## Ti(C5Me5)(OMe)3 adsorbed on bare Cu(111), molecular adsorption, coverage 0.67 nm⁻²
rev-vdW-DF2 results
shortest interfacial O-Cu bond, adsorbate O to substrate Cu: 2.28 Å